Y on Hf's site next to interstitial H in HfZrO4 (Pc) (polar orthorhombic phase, Hf and Zr in alternate (001) planes, charge +1, spin 1/2, about C1 symmetry, nucleus: O with 2 Zr at 2.06 to 2.36 Å, 1 Hf at 2.16 Å and 1 O at 2.34 Å, 2.34 Å from the atom with the most spin) was studied in DD-PBE0 on HSE06 geometries, where its isotropic ¹⁷O hyperfine coupling a equals -39.8 MHz, its axial ¹⁷O hyperfine coupling b (A∥ = a + 2b) equals -55.2 MHz, its quadrupole coupling eQVzz/h of ¹⁷O equals -5.45 MHz and its net spin on the atom (in its Voronoi cell) equals 0.342 electrons.

Within hybrid DFT (HSE06), nitrogen substituting for oxygen complexed with an aluminum monovacancy (N_O–V_Al) in theta-aluminum(III) oxide (charge 0, spin 1, on the Al site with 4 O at a mean 1.77 Å and the O site with 3 Al at a mean 1.83 Å, about Cs symmetry, nucleus: O with 3 Al at 1.76 to 1.89 Å, 2.35 Å from the atom with the most spin, mean of 2 alike) is found to have an isotropic ¹⁷O hyperfine coupling a of -12.5 MHz, an axial ¹⁷O hyperfine coupling b (A∥ = a + 2b) of -4.50 MHz, a quadrupole coupling eQVzz/h of ¹⁷O of 3.10 MHz, a field-gradient asymmetry η of 0.35, a net spin on the atom (in its Voronoi cell) of 0.053 electrons and a net s spin on the atom (in its PAW sphere) of 0.003 electrons.

Beryllium substituting for zirconium (Be_Zr) in m-zirconium(IV) oxide (charge -1, spin 1/2, about C1 symmetry, nucleus: O with 3 Zr at 2.12 to 2.27 Å and 1 O at 2.19 Å, with the most spin) was studied in hybrid DFT (HSE06) (remark: this charge is never the stable one), where its isotropic ¹⁷O hyperfine coupling a equals -38.3 MHz, its axial ¹⁷O hyperfine coupling b (A∥ = a + 2b) equals -103 MHz, its quadrupole coupling eQVzz/h of ¹⁷O equals -10.7 MHz, its field-gradient asymmetry η equals 0.10, its net spin on the atom (in its Voronoi cell) equals 0.656 electrons and its net s spin on the atom (in its PAW sphere) equals 0.009 electrons.

Nitrogen substituting for oxygen complexed with yttrium substituting for hafnium (N_O–Y_Hf) in monoclinic hafnium(IV) oxide (#14) (charge +3, spin 1/2, on the O site with 3 Hf at a mean 2.08 Å, about C1 symmetry, nucleus: O with 4 Hf at 2.12 to 2.26 Å, 2.53 Å from the atom with the most spin) was studied in DD-PBE0 on HSE06 geometries, where its isotropic ¹⁷O hyperfine coupling a equals -9.48 MHz, its axial ¹⁷O hyperfine coupling b (A∥ = a + 2b) equals -3.27 MHz, its quadrupole coupling eQVzz/h of ¹⁷O equals -0.97 MHz and its net spin on the atom (in its Voronoi cell) equals 0.018 electrons.

Zirconium substituting for silicon complexed with a potassium interstitial defect (Zr_Si–Kᵢ) in low quartz (silicon(IV) oxide) (charge 0, spin 1/2, about C1 symmetry, nucleus: O with 1 Si at 1.58 Å, 1 Zr at 2.02 Å and 1 K at 2.58 Å, 2.02 Å from the atom with the most spin) was studied in hybrid DFT (HSE06) (remark: this charge is never the stable one), where its isotropic ¹⁷O hyperfine coupling a equals -7.06 MHz, its axial ¹⁷O hyperfine coupling b (A∥ = a + 2b) equals -2.06 MHz, its quadrupole coupling eQVzz/h of ¹⁷O equals -3.20 MHz, its field-gradient asymmetry η equals 0.15, its net spin on the atom (in its Voronoi cell) equals 0.045 electrons and its net s spin on the atom (in its PAW sphere) equals 0.001 electrons.

Within PBEsol on HSE06 geometries, aluminum substituting for yttrium complexed with an oxygen monovacancy (Al_Y–V_O) in cubic yttrium sesquioxide (charge -1, spin 1/2, on the Y site with 6 O at a mean 2.28 Å, about C1 symmetry, nucleus: O with 4 Y at 2.25 to 2.31 Å, 4.16 Å from the atom with the most spin) is found to have an isotropic ¹⁷O hyperfine coupling a of -5.61 MHz, an axial ¹⁷O hyperfine coupling b (A∥ = a + 2b) of -1.40 MHz, a quadrupole coupling eQVzz/h of ¹⁷O of -0.76 MHz and a net spin on the atom (in its Voronoi cell) of 0.024 electrons.